When a neutral Ag vacancy (next to 4 Ag, 8 Ba and 2 Pd) in Ba6PdAg5 in C2/m (36-atom cell) is calculated with HSEsol, the density of states within about 0.4 eV of the Fermi energy is 0.701 states/eV per atom.
We ran DFT-PBEsol on Ag_Zn in LiNbO3-type zinc metatitanate (25% Ag doping) and found that its calculated largest energy gap near the Fermi level is 2.072 eV and its calculated occupied-unoccupied gap is 0.000 eV. Experimentally, undoped ZnTiO3 (R-3) has a band gap of 3.06 eV.
We ran SG4 on the (11-20) facet of BaSr2Mg2In2 in R-3m, No. 166 (t_film = 10.4 Å) and found that its density of states within about 0.2 eV of the Fermi energy is 0.740 states/eV per atom.
When CsRb2Ag3BiSb in R3m is calculated with hybrid DFT (HSE06), the average volume per atom is 36.6 Å³ per atom.